Computed values

compound; case; theory; remark; result
am-Ga2O3; O vacancy holding two H (charge +2); r²SCAN; "not checked against measurements; a learned potential made the glass; without the cell's charged background, about 0.2 eV higher per unit of positive charge; with the core hole its sign may differ"; "O 1s core-level shift ΔE_B in the initial-state approximation, averaged over O within 4 Å of the defect excluding hydroxyl groups and referenced to those atoms without the defect (mean value for 8 sites) 0.22 eV; minimum over 8 defect sites of the mean initial-state O 1s core-level binding-energy shift of non-hydroxyl O atoms within 4 Å of the defect, relative to the same atoms without the defect 0.14 eV; ΔBE(O 1s) (initial state, with defect minus without for the same atoms, mean over non-OH O at r ≤ 4 Å from the defect, max over 8 sites) 0.28 eV"
non-crystalline Ga-Zn oxide of metal composition Ga:Zn = 1:1; "O atom (bonded to 2 Ga and 1 Zn; 2.86 Å from the defect) at interstitial H (charge -1; as H on metal; nearest metals Zn at 1.6 Å, Zn at 1.7 Å, Ga at 3.2 Å, Ga at 3.2 Å and Ga at 3.5 Å)"; r²SCAN; "not checked against measurements; a learned potential made the glass; usually not the lowest form at this charge; includes a lasting rearrangement of the glass; without the cell's charged background, about 0.2 eV higher per unit of positive charge; with the core hole its sign may differ"; "initial-state O 1s core-level binding energy shift relative to the O average in the defect-free film -0.03 eV; initial-state O 1s core-level shift (CLS) from the same atom's binding energy in the pristine structure 0.00 eV"
amorphous InGaZnO_x (In/Ga/Zn molar ratio 2/3/1); "O atom (bonded to 2 Ga and 1 Zn; to 3 Ga and 1 Zn without the defect; 2.84 Å from the defect) at interstitial H (charge -1; as a hydroxyl; nearest metals Ga at 2.3 Å, Zn at 2.5 Å, Zn at 2.8 Å, Ga at 2.9 Å and In at 2.9 Å)"; r²SCAN; "not checked against measurements; a learned potential made the glass; it may ionize in a larger cell; metals trap two of the electrons, and in HSE06 such forms are almost never as stable as charge +1; without the cell's charged background, about 0.2 eV higher per unit of positive charge; with the core hole its sign may differ"; "initial-state O 1s core-level binding energy shift relative to the O average in the defect-free film 0.36 eV; initial-state O 1s core-level shift (CLS) from the same atom's binding energy in the pristine structure -0.34 eV"
non-crystalline Ga-Zn oxide of metal composition Ga:Zn = 5:1; "O atom (bonded to 2 Ga and 1 Zn; 3.48 Å from the defect) at an O vacancy (charge 0; the missing O was bonded to 3 Ga and 1 Zn; nearest metals Ga at 1.6 Å, Ga at 1.8 Å, Ga at 2.1 Å, Zn at 2.7 Å and Ga at 3.5 Å)"; r²SCAN; "not checked against measurements; a learned potential made the glass; with the core hole its sign may differ"; "initial-state O 1s core-level binding energy shift relative to the O average in the defect-free film -0.19 eV; initial-state O 1s core-level shift (CLS) from the same atom's binding energy in the pristine structure 0.28 eV"
amorphous Ga-Zn oxide (Ga:Zn = 2:1); "O atom (bonded to 2 Ga and 1 Zn; 3.38 Å from the defect) at interstitial H (charge -1; as a hydroxyl; nearest metals Ga at 2.4 Å, Zn at 2.7 Å, Ga at 2.8 Å, Ga at 3.0 Å and Ga at 3.0 Å)"; r²SCAN; "not checked against measurements; a learned potential made the glass; metals trap two of the electrons; without the cell's charged background, about 0.2 eV higher per unit of positive charge; with the core hole its sign may differ"; "initial-state O 1s core-level binding energy shift relative to the O average in the defect-free film 0.06 eV; initial-state O 1s core-level shift (CLS) from the same atom's binding energy in the pristine structure -0.18 eV"
amorphous InGaZnO_x (In/Ga/Zn molar ratio 2/1/3); "O atom (bonded to 2 In and 2 Zn; 3.36 Å from the defect) at an O vacancy (charge +2; the missing O was bonded to 3 In and 1 Zn; nearest metals In at 2.2 Å, Zn at 2.4 Å, In at 2.4 Å, In at 2.5 Å and Zn at 2.8 Å)"; r²SCAN; "not checked against measurements; a learned potential made the glass; without the cell's charged background, about 0.2 eV higher per unit of positive charge; with the core hole its sign may differ"; "initial-state O 1s core-level binding energy shift relative to the O average in the defect-free film 0.38 eV; initial-state O 1s core-level shift (CLS) from the same atom's binding energy in the pristine structure 0.09 eV"
amorphous In-Ga-Zn oxide (In:Ga:Zn = 1:4:1); "O atom (neighbours Ga at 1.82 Å (which has 4 O), In at 2.11 Å (5 O), In at 2.35 Å (5 O); 2.78 Å from the defect) at interstitial H (charge -1; as H on metal; nearest metals Ga at 1.6 Å, Ga at 2.1 Å, In at 3.1 Å, Ga at 3.3 Å and Ga at 3.4 Å)"; r²SCAN; "not checked against measurements; a learned potential made the glass; usually not the lowest form at this charge; includes a lasting rearrangement of the glass; without the cell's charged background, about 0.2 eV higher per unit of positive charge; with the core hole its sign may differ"; "initial-state O 1s core-level binding energy shift relative to the O average in the defect-free film -0.32 eV; initial-state O 1s core-level shift (CLS) from the same atom's binding energy in the pristine structure -0.80 eV"
amorphous InGaZnO_x (In/Ga/Zn molar ratio 3/1/1); "O atom (bonded to 1 In, 1 Ga and 2 Zn; to 1 In, 1 Ga and 1 Zn without the defect; 3.18 Å from the defect) at interstitial H (charge +1; as a hydroxyl; nearest metals Ga at 2.4 Å, In at 2.6 Å, In at 2.7 Å, Zn at 2.8 Å and In at 3.0 Å)"; r²SCAN; "not checked against measurements; a learned potential made the glass; without the cell's charged background, about 0.2 eV higher per unit of positive charge; with the core hole its sign may differ"; "initial-state O 1s core-level binding energy shift relative to the O average in the defect-free film -0.69 eV; initial-state O 1s core-level shift (CLS) from the same atom's binding energy in the pristine structure -0.13 eV"
non-crystalline In-Ga oxide of metal composition In:Ga = 1:2; "O atom (bonded to 1 In and 2 Ga; 2.44 Å from the defect) at interstitial H (charge +1; as a hydroxyl; nearest metals Ga at 2.4 Å, In at 2.6 Å, Ga at 3.1 Å, Ga at 3.2 Å and In at 3.2 Å)"; r²SCAN; "not checked against measurements; a learned potential made the glass; includes a lasting rearrangement of the glass; without the cell's charged background, about 0.2 eV higher per unit of positive charge; with the core hole its sign may differ"; "initial-state O 1s core-level binding energy shift relative to the O average in the defect-free film 0.15 eV; initial-state O 1s core-level shift (CLS) from the same atom's binding energy in the pristine structure -0.12 eV"
am-In2O3; "O atom (bonded to 3 In; 3.35 Å from the defect) at interstitial H (charge +1; as a hydroxyl; nearest metals In at 2.5 Å, In at 2.6 Å, In at 2.6 Å, In at 3.0 Å and In at 3.4 Å)"; r²SCAN; "not checked against measurements; a learned potential made the glass; without the cell's charged background, about 0.2 eV higher per unit of positive charge; with the core hole its sign may differ"; "initial-state O 1s core-level binding energy shift relative to the O average in the defect-free film -0.67 eV; initial-state O 1s core-level shift (CLS) from the same atom's binding energy in the pristine structure 0.11 eV"
non-crystalline In-Zn oxide of metal composition In:Zn = 1:5; "O atom (bonded to 4 Zn; 3.54 Å from the defect) (the higher in shift of 2 such) at interstitial H (charge +1; as a hydroxyl; nearest metals Zn at 2.3 Å, Zn at 2.3 Å, Zn at 2.6 Å, Zn at 2.6 Å and Zn at 2.7 Å)"; r²SCAN; "not checked against measurements; a learned potential made the glass; without the cell's charged background, about 0.2 eV higher per unit of positive charge; with the core hole its sign may differ"; "initial-state O 1s core-level binding energy shift relative to the O average in the defect-free film 0.15 eV; initial-state O 1s core-level shift (CLS) from the same atom's binding energy in the pristine structure -0.17 eV"
amorphous InGaZnO_x (In/Ga/Zn molar ratio 5/1/6); "O atom (bonded to 2 In and 2 Zn; 3.40 Å from the defect) at interstitial H (charge -1; as a hydroxyl; nearest metals Zn at 2.3 Å, In at 2.5 Å, Ga at 2.8 Å, In at 3.0 Å and Zn at 3.2 Å)"; r²SCAN; "not checked against measurements; a learned potential made the glass; it may ionize in a larger cell; metals trap two of the electrons, and in HSE06 such forms are almost never as stable as charge +1; includes a lasting rearrangement of the glass; without the cell's charged background, about 0.2 eV higher per unit of positive charge; with the core hole its sign may differ"; "initial-state O 1s core-level binding energy shift relative to the O average in the defect-free film 0.39 eV; initial-state O 1s core-level shift (CLS) from the same atom's binding energy in the pristine structure 0.12 eV"
non-crystalline In-Zn oxide of metal composition In:Zn = 2:1; "O atom (bonded to 1 In and 3 Zn; 3.61 Å from the defect) at interstitial H (charge +1; as a hydroxyl; nearest metals In at 2.6 Å, In at 2.7 Å, In at 2.7 Å, Zn at 2.8 Å and In at 2.9 Å)"; r²SCAN; "not checked against measurements; a learned potential made the glass; includes a lasting rearrangement of the glass; without the cell's charged background, about 0.2 eV higher per unit of positive charge; with the core hole its sign may differ"; "initial-state O 1s core-level binding energy shift relative to the O average in the defect-free film 0.68 eV; initial-state O 1s core-level shift (CLS) from the same atom's binding energy in the pristine structure 0.17 eV"
amorphous In-Ga-Zn oxide (In:Ga:Zn = 1:3:2); "O atom (bonded to 2 In and 1 Ga; 3.29 Å from the defect) at an O vacancy (charge +2; the missing O was bonded to 1 In, 2 Ga and 1 Zn; nearest metals In at 2.0 Å, Ga at 2.3 Å, Zn at 2.4 Å, Ga at 2.4 Å and In at 2.7 Å)"; r²SCAN; "not checked against measurements; a learned potential made the glass; includes a lasting rearrangement of the glass; without the cell's charged background, about 0.2 eV higher per unit of positive charge; with the core hole its sign may differ"; "initial-state O 1s core-level binding energy shift relative to the O average in the defect-free film -0.10 eV; initial-state O 1s core-level shift (CLS) from the same atom's binding energy in the pristine structure 0.08 eV"
amorphous Ga-Zn oxide (Ga:Zn = 1:2); O atom (neighbours Ga at 1.82 Å (which has 4 O), Zn at 1.95 Å (4 O), Zn at 1.96 Å (4 O)), defect-free, quenched sample 5; r²SCAN; "not checked against measurements; a learned potential made the glass"; initial-state O 1s core-level binding energy shift relative to the O average in the defect-free film 0.08 eV
amorphous In-Zn oxide (In:Zn = 5:1); "O atom (bonded to 4 In; 3.41 Å from the defect) at interstitial H (charge -1; as a hydroxyl; nearest metals Zn at 2.5 Å, In at 2.6 Å, In at 2.6 Å, In at 2.7 Å and In at 3.1 Å)"; r²SCAN; "not checked against measurements; a learned potential made the glass; it may ionize in a larger cell; metals trap two of the electrons, and in HSE06 such forms are almost never as stable as charge +1; includes a lasting rearrangement of the glass; without the cell's charged background, about 0.2 eV higher per unit of positive charge; with the core hole its sign may differ"; "initial-state O 1s core-level binding energy shift relative to the O average in the defect-free film 0.09 eV; initial-state O 1s core-level shift (CLS) from the same atom's binding energy in the pristine structure 0.14 eV"
non-crystalline Ga-Zn oxide of metal composition Ga:Zn = 1:5; "O atom (bonded to 4 Zn; 2.69 Å from the defect) at interstitial H (charge -1; as a hydroxyl; nearest metals Zn at 2.4 Å, Zn at 2.6 Å, Zn at 2.7 Å, Zn at 2.7 Å and Zn at 2.7 Å)"; r²SCAN; "not checked against measurements; a learned potential made the glass; metals trap two of the electrons, and in HSE06 such forms are almost never as stable as charge +1; includes a lasting rearrangement of the glass; without the cell's charged background, about 0.2 eV higher per unit of positive charge; with the core hole its sign may differ"; "initial-state O 1s core-level binding energy shift relative to the O average in the defect-free film -0.14 eV; initial-state O 1s core-level shift (CLS) from the same atom's binding energy in the pristine structure -0.06 eV"
amorphous In-Ga-Zn oxide (In:Ga:Zn = 3:1:2); "O atom (bonded to 2 In and 2 Zn; 3.07 Å from the defect) at an O vacancy holding two H (charge +2; as one H on metal and a hydroxyl; the missing O was bonded to 1 In and 2 Zn; nearest metals Zn at 1.9 Å, Zn at 2.0 Å, In at 2.1 Å, In at 3.3 Å and Ga at 3.4 Å)"; r²SCAN; "not checked against measurements; a learned potential made the glass; without the cell's charged background, about 0.2 eV higher per unit of positive charge; with the core hole its sign may differ"; "initial-state O 1s core-level binding energy shift relative to the O average in the defect-free film 0.24 eV; initial-state O 1s core-level shift (CLS) from the same atom's binding energy in the pristine structure 0.27 eV"
amorphous In-Ga oxide (In:Ga = 1:1); "O atom (bonded to 1 In and 2 Ga; 2.36 Å from the defect) at an O vacancy holding one H (charge +1; as H on metal; the missing O was bonded to 2 In and 2 Ga; nearest metals Ga at 1.6 Å, In at 2.2 Å, In at 2.3 Å, Ga at 2.6 Å and Ga at 3.6 Å)"; r²SCAN; "not checked against measurements; a learned potential made the glass; without the cell's charged background, about 0.2 eV higher per unit of positive charge; with the core hole its sign may differ"; "initial-state O 1s core-level binding energy shift relative to the O average in the defect-free film 0.60 eV; initial-state O 1s core-level shift (CLS) from the same atom's binding energy in the pristine structure 0.52 eV"
non-crystalline In-Zn oxide of metal composition In:Zn = 1:3; "O atom (bonded to 2 In and 2 Zn; 3.64 Å from the defect) at interstitial H (charge -1; as a hydroxyl; nearest metals In at 2.4 Å, In at 2.5 Å, Zn at 2.6 Å, Zn at 2.8 Å and In at 3.0 Å)"; r²SCAN; "not checked against measurements; a learned potential made the glass; it may ionize in a larger cell; metals trap two of the electrons, and in HSE06 such forms are almost never as stable as charge +1; without the cell's charged background, about 0.2 eV higher per unit of positive charge; with the core hole its sign may differ"; "initial-state O 1s core-level binding energy shift relative to the O average in the defect-free film -0.13 eV; initial-state O 1s core-level shift (CLS) from the same atom's binding energy in the pristine structure 0.03 eV"
amorphous InGaZnO4; "O atom (bonded to 2 In and 2 Zn; 3.68 Å from the defect) at an O vacancy with one H 3.5 Å away (charge -1; as H on metal; the missing O was bonded to 3 In and 1 Zn; the metals nearest to the vacant site are Zn at 1.5 Å, Zn at 1.7 Å, Zn at 1.8 Å, Zn at 2.4 Å and Zn at 3.2 Å)"; r²SCAN; "not checked against measurements; a learned potential made the glass; metals trap two of the electrons, and in HSE06 such forms are almost never as stable as charge +1; includes a lasting rearrangement of the glass; without the cell's charged background, about 0.2 eV higher per unit of positive charge; with the core hole its sign may differ"; "initial-state O 1s core-level binding energy shift relative to the O average in the defect-free film -0.09 eV; initial-state O 1s core-level shift (CLS) from the same atom's binding energy in the pristine structure -0.20 eV"
amorphous In-Ga-Zn oxide (In:Ga:Zn = 4:1:1); "O atom (bonded to 2 In and 1 Ga; 2.98 Å from the defect) at an O vacancy holding two H (charge +2; as one H on metal and a hydroxyl; the missing O was bonded to 3 In and 1 Zn; nearest metals In at 2.1 Å, In at 2.3 Å, Zn at 2.3 Å, In at 2.6 Å and Ga at 3.3 Å)"; r²SCAN; "not checked against measurements; a learned potential made the glass; without the cell's charged background, about 0.2 eV higher per unit of positive charge; with the core hole its sign may differ"; "initial-state O 1s core-level binding energy shift relative to the O average in the defect-free film 0.01 eV; initial-state O 1s core-level shift (CLS) from the same atom's binding energy in the pristine structure 0.19 eV"
amorphous InGaZnO_x (In/Ga/Zn molar ratio 3/2/1); "O atom (bonded to 2 In and 2 Zn; 2.66 Å from the defect) at an O vacancy holding two H (charge 0; as two H on metals; the missing O was bonded to 2 In, 1 Ga and 1 Zn; nearest metals Zn at 1.7 Å, Ga at 2.0 Å, In at 2.8 Å, In at 2.8 Å and In at 3.2 Å)"; r²SCAN; "not checked against measurements; a learned potential made the glass; includes a lasting rearrangement of the glass; with the core hole its sign may differ"; "initial-state O 1s core-level binding energy shift relative to the O average in the defect-free film -0.19 eV; initial-state O 1s core-level shift (CLS) from the same atom's binding energy in the pristine structure -0.07 eV"
amorphous InGaZnO_x (In/Ga/Zn molar ratio 10/1/1); "O atom (bonded to 4 In; 2.68 Å from the defect) at interstitial H (charge -1; as H on metal; nearest metals In at 1.7 Å, In at 2.0 Å, In at 3.1 Å, In at 3.5 Å and Ga at 3.7 Å)"; r²SCAN; "not checked against measurements; a learned potential made the glass; usually not the lowest form at this charge; without the cell's charged background, about 0.2 eV higher per unit of positive charge; with the core hole its sign may differ"; "initial-state O 1s core-level binding energy shift relative to the O average in the defect-free film 0.22 eV; initial-state O 1s core-level shift (CLS) from the same atom's binding energy in the pristine structure -0.40 eV"
non-crystalline In-Zn oxide of metal composition In:Zn = 1:2; "O atom (bonded to 2 In and 2 Zn; 2.87 Å from the defect) at an O vacancy (charge 0; the missing O was bonded to 1 In and 3 Zn; nearest metals Zn at 1.7 Å, In at 2.4 Å, Zn at 2.4 Å, Zn at 2.7 Å and Zn at 3.0 Å)"; r²SCAN; "not checked against measurements; a learned potential made the glass; with the core hole its sign may differ"; "initial-state O 1s core-level binding energy shift relative to the O average in the defect-free film 0.50 eV; initial-state O 1s core-level shift (CLS) from the same atom's binding energy in the pristine structure 0.34 eV"
amorphous InGaZnO_x (In/Ga/Zn molar ratio 1/2/1); "O atom (bonded to 3 Ga and 1 Zn; 2.91 Å from the defect) at an O vacancy with one H 3.9 Å away (charge -1; as H on metal; the missing O was bonded to 1 In and 2 Ga; the metals nearest to the vacant site are In at 1.4 Å, Ga at 1.7 Å, Zn at 2.2 Å, Ga at 2.8 Å and Zn at 3.6 Å)"; r²SCAN; "not checked against measurements; a learned potential made the glass; metals trap two of the electrons, and in HSE06 such forms are almost never as stable as charge +1; without the cell's charged background, about 0.2 eV higher per unit of positive charge; with the core hole its sign may differ"; "initial-state O 1s core-level binding energy shift relative to the O average in the defect-free film 0.20 eV; initial-state O 1s core-level shift (CLS) from the same atom's binding energy in the pristine structure 0.02 eV"
amorphous InGaZnO_x (In/Ga/Zn molar ratio 1/3/6); "O atom (bonded to 2 Ga and 1 Zn; 3.13 Å from the defect) at an O vacancy holding one H (charge -1; as H on metal; the missing O was bonded to 2 Ga and 2 Zn; nearest metals Zn at 1.8 Å, Zn at 2.2 Å, Ga at 2.7 Å, Ga at 3.1 Å and Ga at 3.4 Å)"; r²SCAN; "not checked against measurements; a learned potential made the glass; it may ionize in a larger cell; metals trap two of the electrons, and in HSE06 such forms are almost never as stable as charge +1; without the cell's charged background, about 0.2 eV higher per unit of positive charge; with the core hole its sign may differ"; "initial-state O 1s core-level binding energy shift relative to the O average in the defect-free film -0.01 eV; initial-state O 1s core-level shift (CLS) from the same atom's binding energy in the pristine structure -0.45 eV"
non-crystalline In-Ga oxide of metal composition In:Ga = 1:5; "O atom (bonded to 3 Ga; 3.17 Å from the defect) at an O vacancy (charge +2; the missing O was bonded to 1 In and 2 Ga; nearest metals In at 2.3 Å, Ga at 2.5 Å, Ga at 2.9 Å, Ga at 3.1 Å and Ga at 3.3 Å)"; r²SCAN; "not checked against measurements; a learned potential made the glass; includes a lasting rearrangement of the glass; without the cell's charged background, about 0.2 eV higher per unit of positive charge; with the core hole its sign may differ"; "initial-state O 1s core-level binding energy shift relative to the O average in the defect-free film 0.22 eV; initial-state O 1s core-level shift (CLS) from the same atom's binding energy in the pristine structure 0.03 eV"
non-crystalline In-Ga oxide of metal composition In:Ga = 2:1; "O atom (bonded to 2 In and 1 Ga; 3.64 Å from the defect) at an O vacancy (charge +2; the missing O was bonded to 1 In and 2 Ga; nearest metals Ga at 2.1 Å, Ga at 2.2 Å, In at 2.3 Å, Ga at 3.2 Å and In at 3.5 Å)"; r²SCAN; "not checked against measurements; a learned potential made the glass; without the cell's charged background, about 0.2 eV higher per unit of positive charge; with the core hole its sign may differ"; "initial-state O 1s core-level binding energy shift relative to the O average in the defect-free film 0.61 eV; initial-state O 1s core-level shift (CLS) from the same atom's binding energy in the pristine structure 0.06 eV"
amorphous In-Ga-Zn oxide (In:Ga:Zn = 2:1:2); "O atom (bonded to 1 In and 3 Zn; 3.47 Å from the defect) at an O vacancy (charge 0; the missing O was bonded to 1 In, 1 Ga and 1 Zn; nearest metals Ga at 1.7 Å, Zn at 1.8 Å, Zn at 2.6 Å, In at 2.9 Å and Ga at 3.7 Å)"; r²SCAN; "not checked against measurements; a learned potential made the glass; with the core hole its sign may differ"; "initial-state O 1s core-level binding energy shift relative to the O average in the defect-free film 0.14 eV; initial-state O 1s core-level shift (CLS) from the same atom's binding energy in the pristine structure 0.03 eV"